Computed values

crystal & symmetry & system & theory & remark & result \\
\hline
Σ5 (310)[001] symmetric tilt GB in CsCl-type NiAl with Cu on Ni sites & - & areal solute density 1.29 atoms/nm² & PBEsol & not checked against measurements & E$_{seg}$ at the most stable site vs. the same site type in bulk NiAl (negative if bound) -0.26 eV \\
cleavage of the Si–N bond of the silicon nitride cluster model SiH(OH)$_{2}$-NHSiH$_{3}$ by HF in aqueous solution & - & 3 extra explicit H2O, [etchant] = 1 M, associative pathway & PBE0-D3(BJ)/SMD//B3LYP-D4 & this method missed its lab check & G(reactant complex) − G(separated reactants) at 25 °C 16.6 kJ mol⁻¹; Gibbs free energy change at 25 °C from the separated reactants to transition state 1 (Si-F bond-forming step) 52.8 kJ mol⁻¹; Gibbs energy of the addition intermediate at 25 °C measured from the isolated reactants -13.3 kJ mol⁻¹; Gibbs energy of the Si–N cleavage transition state (TS2) at 25 °C measured from the reactants at infinite separation -4.3 kJ mol⁻¹; ΔG(separated reactants → product complex) at 25 °C -40.5 kJ mol⁻¹ \\
ScAlGe & Cmcm & r2SCAN structure, axes a < c < b & LAK & - & specific Sharvin conductance, (111) plane 0.420 ×10¹⁵ S/m² \\
amorphous In-Ga-Zn-O (In:Ga:Zn = 5:1:3) & - & In atom (bonded to 6 O; 3.59 Å from the defect) at an O vacancy holding one H (charge -1; as H on metal; the missing O was bonded to 1 Ga and 2 Zn; nearest metals In at 1.6 Å, In at 1.8 Å, Zn at 1.9 Å, Zn at 3.5 Å and In at 3.6 Å) & HSE06 on r²SCAN geometries & such values missed their lab check, which had only other elements; a learned potential made the glass; it may ionize in a larger cell; metals trap two of the electrons, and in HSE06 such forms are almost never as stable as charge +1 & ¹¹⁵In quadrupolar coupling constant C_Q -237 MHz \\
Cu (100) surface, no adsorbates & - & etch step HCl(g) → Cl (on 4 Cu) + H (on 2 Cu) (HCl breaking its H-Cl bond), 1.01 nm² supercell & r²SCAN+rVV10 & - & zero-point energy contribution to the activation energy from the adsorbed state -0.11 eV; ZPVE correction to the saddle-point energy relative to isolated reactants -0.10 eV; zero-point correction to the adsorption energy before reaction 0 eV; change in zero-point energy from the separated reactants to the product -0.04 eV \\
AlH3(N(CH3)3) adsorbed on Al-terminated Al3Ta(110) precovered with 3.6 N(CH3)2 per nm² & - & 1.4 nm² cell & r²SCAN+rVV10//rev-vdW-DF2 & the same calculation in rev-vdW-DF2 missed its lab check on clean surfaces; an adsorbed state may be short-lived; it binds differently on the clean surface & change in adsorption energy relative to the clean surface (positive = weaker binding) 1.27 eV \\
bare CoSi$_{2}$(111) slab whose topmost trilayer is Si–Co–Si & - & surface Co atom (bonded to 5 Si, and to O of the adsorbate; 0.5 Å below the adsorbate-free surface's top heavy atom) beside reacted O3 (split into 2 × O (on Si) and O (on Co and Si)), areal coverage of 0.91 per square nanometer & r²SCAN ΔSCF on r²SCAN+rVV10 geometries & its lab check passed, but had no case like this; other products may be lower & XPS chemical shift of Co 2p3/2 from the substrate component -0.44 eV; initial-state part of BE(Co 2p3/2) − BE(substrate Co 2p3/2) -0.23 eV; final-state (screening) contribution to the Co 2p3/2 binding energy shift from the substrate line -0.21 eV \\
tetragonal Ru$_{2}$CsAs$_{2}$ & I4/mmm & after r2SCAN structural relaxation & r²SCAN with spin–orbit coupling & - & specific Sharvin conductance, (001) plane 0.128 ×10¹⁵ S/m²; specific Sharvin conductance, (100) plane 0.399 ×10¹⁵ S/m²; specific Sharvin conductance, (110) plane 0.405 ×10¹⁵ S/m²; specific Sharvin conductance, (101) plane 0.392 ×10¹⁵ S/m²; specific Sharvin conductance, (111) plane 0.402 ×10¹⁵ S/m² \\
D022 niobium trialuminide & I4/mmm & D0_22 structure & r²SCAN + Boltzmann transport & this method missed its lab check & ρ$_{ph}$ along the a axis at 373 K 31.6 μΩ cm; ρ$_{ph}$ along the c axis at 373 K 24.8 μΩ cm; direction-averaged phonon-limited resistivity at 373 K 28.9 μΩ cm \\
first intermediate species in the splitting of the Ge–Sn linkage of GeF$_{3}$–SnH$_{3}$ (a molecular cluster model of GeSn) by HF attack in water & - & 3 further explicit waters, etchant at 1 mol/L, associative path; at this point: adduct & B3LYP-D4/C-PCM & - & distance between the central Ge and the leaving Sn 2.664 angstrom; new Ge–O bond length 2.479 angstrom; angle of the new bond relative to the bond to the leaving group 82 degrees \\
Si vacancy on the Si-terminated C49-TiSi$_{2}$(021) surface & - & ideal bulk-truncated surface & PBEsol & the same calculation in r2SCAN missed its lab check on pure metals' adatoms; another, rearranged cut of this plane is lower; this ideal face wouldn't be stable in equilibrium & migration barrier parallel to [100] 1.28 eV; activation energy for diffusion along [100] (formation + migration), stoichiometric crystal at 300 °C 1.68 eV; ΔE$_{mig}$ (∥ [100], relative to lowest metastable state on path) 1.11 eV; diffusion barrier E$_{m}$ perpendicular to [100] 1.43 eV; Q$_{⊥}$ (E$_{f}$ + E$_{m}$) for diffusion perpendicular to [100], stoichiometric crystal at 300 °C 1.84 eV \\
α-cristobalite SiO$_{2}$(101) at a coverage of 4.9 NH$_{2}$ nm⁻² & - & band of the N-H stretch of NH2 bonded to Hf and Si (the higher in wavenumber of 2 such; one mode per cell) at the reacting site after the step N-H* + HfCl4 → N-HfCl3* + HCl, 1.6 nm² surface cell & rev-vdW-DF2 & one of several forms of this termination; the product may have lower forms & bond length averaged over the stretching bonds 1.026 angstrom \\
the gas-phase dissociative electron attachment e⁻ + c-C5F10 → C5F9 (SMILES F[C]1C(F)(F)C(F)(F)C(F)(F)C1(F)F) + F⁻ & - & parent molecule: decafluorocyclopentane & PBE0-D3(BJ)//ωB97X-D3(BJ) & not checked against measurements & thermodynamic threshold (T = 0 K) 1.35 eV \\
a free-standing (100) film of 6 cation layers cut from polar orthorhombic (Pca21) HfO2 & - & polar axis c, with 3 H2O taken up on each face per 25 Å² cell & r²SCAN+rVV10 & not checked against measurements; some molecules are loosely bound and turn easily; sensitive to the arrangement of H & average bond length d$_{avg}$ of O coordinated to 3 metal atoms at the surface with higher E$_{vac}$ 2.12 angstrom; mean atoms-in-molecules (AIM) charge per O atom bonded to 3 cations at the face whose vacuum level lies higher -1.33 e; mean bond distance of OH attached to 1 cation on the side with the higher vacuum level 2.12 angstrom; average net Bader charge of OH with 1 cation neighbor at the higher-vacuum-level surface -0.68 e; average bond length of OH bonded to 2 cations on the surface with the higher vacuum level 2.13 angstrom; mean net charge per OH from Bader analysis (bound to 2 cations, higher-vacuum-level face) -0.67 e \\
splitting of adsorbed C2 into 2 adsorbed carbon atoms on the (111) surface of nickel & - & - & rev-vdW-DF2 & - & length of the breaking C-C bond at the TS 2.00 angstrom; imaginary frequency of the transition state (magnitude, rigid slab) 352 1/cm; q$_{ads}$(TS), net Bader charge -0.87 e; zero-point vibrational energy correction to the forward reaction barrier -0.05 eV \\
bare W(110) slab & - & reaction HfCl4 → HfCl3* + Cl* at a full inhibitor layer of hexafluoroacetylacetone (enol) (bound by Hhfac → C5HO2F6* + ½ H2; 2.0 per nm²), surface cell area 1.48 nm² & optB88-vdW//r²SCAN+rVV10 & not checked against measurements; an unconfirmed saddle & transition-state energy relative to the separated reactants -1.14 eV; change in transition-state energy due to the inhibitor (inhibited − uninhibited, most favorable site on each) 1.31 eV \\